1. orthorhombic InAsO$_{4}$ (indium arsenate) (Cmcm, orthorhombic), In-site Pb, 1/8 substitution: vdW-DF-C09 (remark: doubtful: it includes the strain energy of another functional's geometry) substitution energy E$_{sub}$ 2.23 eV
2. stannite Cu$_{2}$HgSiTe$_{4}$ (I-42m, tetragonal), Hg-site Ru, 1/4 substitution: LDA (remark: doubtful: it includes the strain energy of another functional's geometry) substitution energy E$_{sub}$ 1.84 eV
3. B4 magnesium selenide, Mg-site Sb, 1/24 substitution: MACE-MPA-0+D3(BJ) (machine-learned potential) substitution energy E$_{sub}$ 3.57 eV
4. tetragonal MgLaYAg (P4mm, tetragonal), Mg-site Pb, 1/8 substitution: PET-MAD-S 1.6 (machine-learned potential) substitution energy E$_{sub}$ -1.40 eV